First-principles data

Mn2Al [I4/mmm], (110) surface, 9.7 Å film / r2SCAN / ⟨dNN⟩ 2.337 Å / film thickness t from the outermost nuclear positions 8.303 Å / shortest interatomic distance 2.210 Å
ruthenium boride (RuB) [I41md], (110) surface plane, d_slab = 5.0 Å / r2SCAN / ⟨dNN⟩ 2.079 Å / film thickness t from the outermost nuclear positions 3.814 Å / shortest interatomic distance 2.051 Å
indium gold zirconium telluride (InAuZrTe3), slab model of the (010) surface, around 8 Å in thickness, indices relative to the ordered structure's axes, outermost In exchanged for Tl / PBEsol / ⟨dNN⟩ 2.853 Å / vertical distance between the top and bottom atoms 6.697 Å / distance from a substituted site to the nearest host atom in the film 3.290 Å
intermetallic CuIn3 [P21/m], (010) surface plane, d_slab = 15.8 Å / r2SCAN / ⟨dNN⟩ 2.738 Å / film thickness t from the outermost nuclear positions 15.02 Å / shortest interatomic distance 2.694 Å
palladium platinum germanide (Pd2PtGe2) [Cmc21], (010) surface plane, d_slab = 20.4 Å / r2SCAN / ⟨dNN⟩ 2.485 Å / film thickness t from the outermost nuclear positions 19.61 Å / shortest interatomic distance 2.410 Å
strontium oxide (SrO3) [Aea2], (100) surface plane, d_slab = 11.7 Å / HSE06 / ⟨dNN⟩ 1.694 Å / film thickness t from the outermost nuclear positions 10.39 Å / shortest interatomic distance 1.419 Å
intermetallic Sr2Ag2Ga [C2/c], (100) surface plane, d_slab = 15.0 Å / r2SCAN / ⟨dNN⟩ 2.923 Å / film thickness t from the outermost nuclear positions 13.31 Å / shortest interatomic distance 2.671 Å
Ru3RhPt2 [P3m1], (11-20) surface, 8.1 Å film / r2SCAN / ⟨dNN⟩ 2.575 Å / film thickness t from the outermost nuclear positions 6.716 Å / shortest interatomic distance 2.517 Å
intermetallic Ba2Pd6GaAl [R-3], (11-20) surface plane, d_slab = 10.0 Å / PBEsol / ⟨dNN⟩ 2.572 Å / film thickness t from the outermost nuclear positions 9.538 Å / shortest interatomic distance 2.421 Å
strontium copper arsenide (SrCu2As2), slab model of the (100) surface, around 11 Å in thickness, indices relative to the ordered structure's axes, outermost Cu exchanged for Ni / PBEsol / ⟨dNN⟩ 2.540 Å / vertical distance between the top and bottom atoms 8.892 Å / distance from a substituted site to the nearest host atom in the film 2.295 Å
SrMoO4 [P21/c], (001) surface, 10.5 Å film / HSE06 / ⟨dNN⟩ 1.877 Å / film thickness t from the outermost nuclear positions 10.16 Å / shortest interatomic distance 1.721 Å
intermetallic AuInSn [F-43m], (110) surface plane, d_slab = 4.7 Å / r2SCAN / ⟨dNN⟩ 2.820 Å / film thickness t from the outermost nuclear positions 2.501 Å / shortest interatomic distance 2.810 Å
platinum aluminum silicide (PtAl4Si) [R-3m], (10-10) surface plane, d_slab = 4.9 Å / r2SCAN / ⟨dNN⟩ 2.445 Å / film thickness t from the outermost nuclear positions 3.933 Å / shortest interatomic distance 2.355 Å
Te [Pm-3m], (001) surface plane, d_slab = 9.5 Å / r2SCAN / ⟨dNN⟩ 3.033 Å / film thickness t from the outermost nuclear positions 6.066 Å / shortest interatomic distance 3.033 Å
LaSF [P-6m2], (11-20) surface plane, d_slab = 8.2 Å / HSE06 / ⟨dNN⟩ 2.510 Å / film thickness t from the outermost nuclear positions 6.592 Å / shortest interatomic distance 2.282 Å
intermetallic TiV4Cr [C2/m], (010) surface plane, d_slab = 10.4 Å / r2SCAN / ⟨dNN⟩ 2.455 Å / film thickness t from the outermost nuclear positions 8.345 Å / shortest interatomic distance 2.386 Å